ωB97M-V/SMD//B3LYP-D4 predicts that the reaction of F⁻ with the SiGe oxide cluster model Ge(OH)3-OSiH3 that breaks the Ge–O bond in aqueous solution (no added explicit waters, c(etchant) = 1 mol dm⁻³, via an associative pathway) (remark: this method missed its lab check; the change with temperature is unreliable; with so few waters the barrier may be far off) has a Gibbs energy barrier at 80 °C (largest rise from the reactants or any minimum reached first) of 72.8 kJ/mol and a log10 of the Eyring rate per bond in s⁻¹ (80 °C, 1 mol/L of etchant) of 2.1.

HSE06 + one-dimensional multiphonon theory predicts that a complex of a B atom occupying a C lattice site and a Mg atom occupying a Si lattice site in 4H-carborundum (at the h site of Si and the k site of C, spin moment 1 μB in charge state 0 and 0 μB in charge state -1) (remark: one charge is never the lowest (negative U); from an extrapolated curve; near or past the s-wave limit, so it only shows fast capture; such values missed their lab check badly, and real capture can be far faster) has a direct multiphonon capture cross-section at 300 K (hole capture at charge -1) of 1e-13 cm², a direct multiphonon capture cross-section at 150 K (hole capture at charge -1) of 1.8e-13 cm², a direct multiphonon capture cross-section at 450 K (hole capture at charge -1) of 8.4e-14 cm², a direct multiphonon capture coefficient at 300 K (hole capture at charge -1) of 9.4e-07 cm³/s and an activation energy of the capture cross-section near 300 K (hole capture at charge -1) of -0.02 eV.

rev-vdW-DF2 predicts that a bilayer of GaSe-type Ga2SSe (S-Ga-Ga-Se from the bottom) on ZrS2 in AbC CbbC stacking (anion positions in capital letters, lowest plane first, strained to remove the lattice mismatch) (remark: not checked against measurements) has an electrostatic potential step (vacuum above minus below) of 423.3 mV.

GGA-PBEsol gives the band of the Hf-O stretch of OH bonded to Hf (mixed with the bend of OH bonded to Hf; the lower in wavenumber of 2 such; one mode per cell) at the reacting site before the step Hf-O-H* + SiMe3(NMe2) → Hf-O-SiMe3* + HNMe2 (earlier: HfCl4 binds at O-H and loses Cl as HCl, then H2O replaces the grafted group's Cl with OH, releasing HCl (three times)) on SiO2(101) (α-cristobalite, 4.9 single silanols/nm²) (cell covering 1.6 square nanometres) a mean length of the stretching bonds of 1.993 Å.

r²SCAN predicts that CdTe (space group F-43m) doped with 2.3×10²⁰ cm⁻³ As occupying 1.56% of the Te sublattice (without spin-orbit coupling, r2SCAN+rVV10 cell size and shape kept as before doping, periodically spaced neutral dopants) (remark: not checked against measurements) has a shift on doping of the lowest level into which the valence band edge splits of -0.255 eV, a spectral weight of the lowest level into which the valence band edge splits of 8 %, a shift on doping of the second-lowest level into which the valence band edge splits of 0.053 eV and a spectral weight of the second-lowest level into which the valence band edge splits of 91 %.

HSE predicts that a complex of substitutional N and substitutional Si in germanium-I (measured cell parameters, net charge 0, electron spin 1/2, defect symmetry close to Cs) has a net spin on all the Ge atoms of 0.90 electrons, a net spin on all the N atoms of 0.09 electrons and a net spin on all the Si atoms of 0.01 electrons.

r²SCAN predicts that an O atom (bonded to 4 Zn; 3.21 Å from the defect) at an O vacancy holding one H (charge +1; as H on metal; the missing O was bonded to 2 In and 2 Zn; nearest metals Zn at 1.7 Å, In at 2.0 Å, In at 2.6 Å, Zn at 2.8 Å and Zn at 3.0 Å) in amorphous oxide with a metal composition of In:Ga:Zn = 5:1:6 (remark: not checked against measurements; a learned potential made the glass; without the cell's charged background, about 0.2 eV higher per unit of positive charge; with the core hole its sign may differ) has an initial-state O 1s binding-energy shift (relative to its element's mean in the defect-free film) of 0.07 eV and an initial-state O 1s binding-energy shift (relative to the same atom without the defect) of 0.12 eV.

r²SCAN predicts that an In atom (bonded to 6 O; to 5 O without the defect; 2.54 Å from the defect) at an O vacancy (charge +2; the missing O was bonded to 3 In; nearest metals In at 1.8 Å, In at 2.1 Å, In at 2.5 Å, In at 3.3 Å and Ga at 3.3 Å) in amorphous indium-gallium oxide (2:1 In:Ga) (remark: such values missed their lab check, which had only other elements; a learned potential made the glass; includes a lasting rearrangement of the glass) has a quadrupole coupling C_Q of ¹¹⁵In of 129 MHz and a field-gradient asymmetry η of 0.36.

HSE06 on r2SCAN geometries predicts that a Ga atom (bonded to 5 O; 2.83 Å from the defect) at an O vacancy holding one H (charge -1; as H on metal; the missing O was bonded to 1 In, 1 Ga and 1 Zn; nearest metals Zn at 2.2 Å, Ga at 2.2 Å, In at 2.5 Å, Ga at 2.8 Å and Zn at 3.1 Å) in amorphous oxide with a metal composition of In:Ga:Zn = 1:4:1 (remark: such values missed their lab check; a learned potential made the glass; it may ionize in a larger cell; metals trap two of the electrons, and in HSE06 such forms are almost never as stable as charge +1) has a quadrupole coupling C_Q of ⁷¹Ga of -14.2 MHz.

rev-vdW-DF2 predicts that the band of the antisymmetric deformation of CH3 bonded to N (12 modes per cell) at the reacting site after the step N-H* + Hf(NMe2)4 → N-Hf(NMe2)3* + HNMe2 on β-Si3N4(10-10) with 4.5 NH2/nm² and 4.5 NH/nm² (cell covering 1.3 square nanometres) (remark: not checked against measurements; the product may have lower forms) has an infrared intensity (per cell, field normal to the surface) of 14 km/mol.

RPBE on rescaled r2SCAN geometries gives one P atom captured by the Nb monovacancy in niobium disilicide (space group P6222, no. 180) (remark: not checked against measurements) a log10 of the vacancies per host atom needed to trap half of the P (100 °C) of -33.9, a log10 of the vacancies per host atom needed to trap half of the P (400 °C) of -19.5 and a log10 of the vacancies per host atom needed to trap half of the P (800 °C) of -12.8.

GGA-PBEsol predicts that Hf hopping between interstitial positions in wurtzite beryllia (space group P63mc, no. 186) (path: the lowest for long-range travel within one plane, charge +4) (remark: not checked against measurements) has a migration barrier of 2.01 eV.

r2SCAN+rVV10//rev-vdW-DF2 predicts that SiClI2 adsorbed on Si-terminated HfSi(210) (axes b < c < a) (remark: the same calculation in rev-vdW-DF2 missed its lab check; some starts fell apart, so it may be short-lived) has a formation energy (against HCl(g), SiH4(g), HI(g) and H2(g)) of -4.61 eV.

DD-PBE0 on HSE06 geometries gives a complex of a Nb atom occupying a Hf lattice site and a Sc atom occupying a Hf lattice site in monoclinic hafnium dioxide (space group P21/c, no. 14) (charge -1, spin 1/2, about C1 symmetry, nucleus: Nb with 7 O at 1.96 to 2.28 Å, part of the defect and with the most spin) a net spin on the atom (in its Voronoi cell) of 0.771 electrons.

r²SCAN predicts that an O atom (bonded to 1 In and 2 Ga; 3.41 Å from the defect) at an O vacancy with one H 2.1 Å away (charge -1; as H on metal; the missing O was bonded to 1 In and 2 Ga; the metals nearest to the vacant site are Ga at 1.4 Å, In at 1.7 Å, Ga at 2.5 Å, Ga at 3.4 Å and Ga at 3.4 Å) in amorphous indium-gallium oxide (1:1 In:Ga) (remark: not checked against measurements; a learned potential made the glass; the structure isn't a minimum in HSE06; metals trap two of the electrons, and in HSE06 such forms are almost never as stable as charge +1; without the cell's charged background, about 0.2 eV higher per unit of positive charge; with the core hole its sign may differ) has an initial-state O 1s binding-energy shift (relative to its element's mean in the defect-free film) of -0.25 eV and an initial-state O 1s binding-energy shift (relative to the same atom without the defect) of -0.16 eV.

r²SCAN gives interstitial O atom at the asymmetric Σ75 interface joining (3 -4 0) and (2 -11 10) faces of fcc Ir grains, 52.2° misorientation (site no. 94 of 132 in order of increasing energy from a machine-learning potential, 0.9 solutes per nm²) (remark: not checked against measurements; the solute changed the boundary's structure) a segregation energy from its most stable site in bulk Ir (negative if bound) of -0.85 eV.

PBEsol + defect scattering theory predicts that one excess S atom in nickel monosilicide (space group Pnma, no. 62) (kick-out configuration on an Ni site) (remark: not checked against measurements; a host atom left its site as it relaxed; another form may be the real one; another form has nearly the same energy) has a residual resistivity in the dilute limit (averaged over directions) of 35.6 μΩ cm per at.%.

TASK on r2SCAN+rVV10 geometries gives a shorted capacitor of polar (Pca21) Hf0.5Zr0.5O2 (001) between Pd(111) electrodes (8 cation planes thick, ordered alloy, fcc Pd strained to fit the film, abrupt single-domain model, polarization counted from cubic fluorite) (remark: the same calculation in r2SCAN+rVV10 missed its lab check; the electrode is strained by up to 5.4%; includes any change in the interface's bonding) a change in the electron barrier on polarization switching (pointing away from the electrode minus toward it) of -0.69 eV.

r2SCAN on HSE06 geometries gives a complex of a Ca atom occupying a Ga lattice site and a native Ga interstitial in monoclinic gallia (charge +1, spin 1/2, on the Ga site with 6 O at a mean 2.00 Å, about C1 symmetry, nucleus: Ca with 6 O at 2.16 to 2.30 Å, part of the defect, 5.9 Å from the atom with the most spin) (remark: this charge is never the stable one; the isotropic part lacks core polarization) an isotropic ⁴³Ca hyperfine coupling a of -0.09 MHz and an axial ⁴³Ca hyperfine coupling b (A∥ = a + 2b) of -0.04 MHz.

ωB97M-V/SMD//B3LYP-D4 gives the titanium silicate model compound Si(OH)3-OTi(OH)3 undergoing Si–O rupture through acidic hydrolysis with H3O⁺ in aqueous medium (explicit solvation by 3 further H2O, 1 mol dm⁻³ etchant, by an associative mechanism) (remark: this method missed its lab check; the metal has fewer neighbors than in many solids, so may react far more easily than its film; the metal may hold too few waters; forms with a further bridge, which can be much lower, were left out) a gas-phase electronic part of the Gibbs energy barrier at 25 °C of 94.7 kJ/mol, a continuum solvation part of the Gibbs energy barrier at 25 °C of -39.6 kJ/mol, a zero-point part of the Gibbs energy barrier at 25 °C of -9.7 kJ/mol, a thermal enthalpy part of the Gibbs energy barrier at 25 °C of -6.4 kJ/mol and an entropic (-TΔS) part of the Gibbs energy barrier at 25 °C of 14.6 kJ/mol.

r2SCAN on r2SCAN+rVV10 geometries gives a Ti atom (in Cl3Ti; bonded to 3 Cl, and to 3 Pt of the surface) of the adsorbed product of the step TiCl4 → TiCl3* + Cl* on bare Pt(111) (coverage 0.94 per nm²) (remark: the program warned about the relaxation's electronic state; the product may have lower forms) a Bader charge of Ti (ground state) of 1.84 e, a Bader charge of Ti (with the core hole, counting its charge) of 1.50 e and an adsorbate's gain of Bader electrons with the core hole (which overstates the charge transfer) of 1.15.

LAK on r2SCAN geometries gives an O atom (bonded to 3 In and 1 Zn; 2.71 Å from the defect) at an O vacancy with one H 3.7 Å away (charge -1; as H on metal; the missing O was bonded to 3 In; the metals nearest to the vacant site are In at 1.9 Å, In at 2.0 Å, In at 2.4 Å, In at 2.7 Å and Zn at 4.0 Å) in amorphous indium-zinc oxide (5:1 In:Zn) (remark: such values missed their lab check; a learned potential made the glass; the structure isn't a minimum in HSE06; it may ionize in a larger cell; metals trap two of the electrons, and in HSE06 such forms are almost never as stable as charge +1) a quadrupole coupling C_Q of ¹⁷O of 3.63 MHz.

r²SCAN predicts that a complex of a Ge atom occupying an Al lattice site and a native N interstitial in wurtzite aluminium nitride (charge -2, Cs symmetry, local vibrational mode: the highest of 2, mostly of atoms other than the defect's N) has an isotope shift of the harmonic wavenumber (¹⁵N in place of ¹⁴N at the defect's N) of -2.6 cm-1 and an isotope shift of the harmonic wavenumber (¹⁵N in place of ¹⁴N at an N 2.38 Å from the defect's N) of -24.6 cm-1.

LAK on r2SCAN geometries gives an O atom (bonded to 2 Ga and 1 Zn; 3.31 Å from the defect) at an O vacancy holding one H (charge +1; as H on metal; the missing O was bonded to 3 Ga; nearest metals Ga at 1.8 Å, Ga at 1.8 Å, Ga at 2.0 Å, Zn at 2.9 Å and Ga at 3.0 Å) in amorphous gallium-zinc oxide (5:1 Ga:Zn) (remark: such values missed their lab check; a learned potential made the glass) a quadrupole coupling C_Q of ¹⁷O of 4.11 MHz.

HISS gives interstitial H near the interface of amorphous SiO2 on monolayer MoS2 (0.4 Å into the monolayer MoS2 from interface 2, bonded to 1 O at charge +1, bonded to 1 S at charge -1, Fermi level at the VBM of monolayer MoS2, against H2 molecules) (remark: one site in one model; its depth differs with its charge; not checked against measurements) a formation energy (charge +1) of -0.14 eV.

r2SCAN ΔSCF predicts that an O atom (neighbours Ga at 1.88 Å (which has 4 O), Ga at 1.99 Å (4 O), Zn at 2.11 Å (4 O), Ga at 2.12 Å (4 O); 3.59 Å from the defect) at interstitial H (charge -1; as H on metal; nearest metals Ga at 1.6 Å, In at 2.1 Å, Zn at 2.9 Å, Zn at 3.4 Å and Zn at 3.4 Å) in amorphous In-Ga-Zn oxide (In:Ga:Zn = 1:2:1) (remark: not checked against measurements; a learned potential made the glass; usually not the lowest form at this charge; includes a lasting rearrangement of the glass; without the cell's charged background, about 0.2 eV higher per unit of positive charge) has a core-level O 1s binding-energy shift (relative to its element's mean in the defect-free film) of 0.70 eV.

transition-state theory with Eckart tunneling on ωB97M-V//ωB97X-D3(BJ) gives the gas-phase protolysis Pt(CH3)2(cod) + (CH3)3CNH2 → Pt((CH3)3CNH)(CH3)(cod) + CH4 (cod: 1,5-cyclooctadiene) (remark: this method missed its lab check on rates) a log10 of the reaction probability per collision (100 °C, high-pressure limit) of -28.6, a log10 of the reaction probability per collision (200 °C, high-pressure limit) of -24.3, a log10 of the reaction probability per collision (300 °C, high-pressure limit) of -21.3 and a log10 of the reaction probability per collision (400 °C, high-pressure limit) of -19.1.

r²SCAN gives a complex of an O atom occupying a N lattice site and an O atom occupying a N lattice site in h-boron nitride (space group P63/mmc, no. 194) (at the measured lattice, charge 0, C1 symmetry, atom: the defect's O with the longer distance to its nearest B, with 2 B as neighbours) an on-site force constant (stiffest axis, with all other atoms held) of 53.1 eV/Å², an on-site force constant (middle axis, with all other atoms held) of 28.1 eV/Å² and an on-site force constant (softest axis, with all other atoms held) of 6.30 eV/Å².

PBEsol on HSE06 geometries predicts that Ir on Ga's site in zinc-blende GaAs (space group F-43m) (charge 0, spin 1, about Cs symmetry, nucleus: Ga with 4 As at 2.45 to 2.47 Å, 4.04 Å from the atom with the most spin, mean of 3 alike) (remark: the ground state is unsure) has a net spin on the atom (in its Voronoi cell) of 0.033 electrons.

r2SCAN molecular dynamics gives the recoil ejection of Mo from the surface of initially clean Mo(110) with 1.2 H atoms added per nm² (outward normal recoil of Mo (10 Mo-Mo, 1 Mo-H surface bonds, depth 1.11 Å below the top atom), cell area 0.84 nm², 0 K) (remark: this method missed its lab check on differences between elements' cohesive energies; it passes close to another atom; from the kinematics of one elastic head-on hit from behind, so not a sputtering threshold) a minimum He ion energy to give the threshold recoil of 49.8 eV, a minimum Ne ion energy to give the threshold recoil of 13.3 eV, a minimum Ar ion energy to give the threshold recoil of 9.22 eV, a minimum Kr ion energy to give the threshold recoil of 7.69 eV, a minimum Xe ion energy to give the threshold recoil of 7.84 eV and a minimum electron energy to give the threshold recoil of 266 keV.

HSE predicts that a near-interface V_O–N defect in the a-SiO2/β-Ga2O3(-201) stack (1.0 Å inside β-phase Ga2O3 from interface #1) (remark: one site in one model; this method missed its lab check) has an isotropic N-14 hyperfine coupling of the atom with the most spin (charge state +2) of 29.6 MHz.

RPBE//r2SCAN+rVV10 predicts that the reaction S-H* + TiCl4 → S-TiCl3* + HCl (first ligand exchange) on sphalerite-type ZnS(110) carrying one H2S per surface Zn atom, one in three dissociated to SH and H (cell cross-section 1.22 nm² parallel to the surface) (remark: not checked against measurements; the reference surface relaxed to a lower form) has an adsorption energy before reaction (negative if bound) of 0.40 eV, a reaction energy (from the separated reactants to the separated products) of 0.68 eV, a reaction energy (from the separated reactants to the separated products, at the best site found) of 0.55 eV, a reaction energy (from the separated reactants to the adsorbed products, before desorption) of 0.79 eV and a desorption energy of the gaseous product of -0.11 eV.